Simulation summary

Task: estimate the r²SCAN+rVV10 result for the Wulff shape of rutile (P42/mnm) TiO2 (with water at a chemical potential of -1.0 eV from a free molecule's energy at 0 K, built from the faces (001), (100), (101), (110)) (remark: not checked against measurements).
Answer: area share of the (110) faces 57 %, area share of the (101) faces 38 %, area share of the (100) faces 6 % and area share of the (001) faces 0.0 %